DFT results

Q: What does r²SCAN give for Ge segregated at the Σ9 (221)[1-10] symmetric tilt grain boundary in fcc Cu (one Cu atom replaced by solute per 0.77 nm² of GB, 2.2 Å from the boundary plane) (remark: this method missed its lab check)?
A: The segregation energy ΔE_seg from a bulk Cu substitutional site (negative if bound) is -0.11 eV.

Q: What does r²SCAN give for Ag at the coincidence interface of Cu(111) with Ta-terminated rock-salt TaN(111) (substituting on the most compressed Cu site, one solute atom per 0.72 nm², matched at 13:9 surface cells, rotated by 13.9°, TaN strained by -2.3% and -2.3%) (remark: not checked against measurements; an idealized interface, with no sites tried inside the TaN; the partner has distorted)?
A: The segregation energy ΔE_seg from a bulk Cu substitutional site (negative if bound) is 0.54 eV.

Q: What does RPBE give for Sn segregated to the coincidence interface between Cu(111) and Ti(0001) (areal solute density 1/0.66 nm⁻², commensurate 4:3 surface cells, θ = 30°, ε(Ti) = -0.6%, -0.6%) (remark: not checked against measurements; an idealized interface, with no sites tried inside the Ti)?
A: The lowest segregation energy, referenced to a substitutional site in bulk Cu (negative values favour segregation) is -0.26 eV.

Task: estimate the PBEsol result for Ta at the coincidence interface of Cu(111) with Ti-terminated TiN(111) (one solute atom per 0.66 nm², matched at 4:3 surface cells, rotated by 30°, TiN strained by -2.4% and -2.4%) (remark: not checked against measurements; an idealized interface, with no sites tried inside the TiN).
Answer: lowest segregation energy, referenced to a substitutional site in bulk Cu (negative values favour segregation) -0.42 eV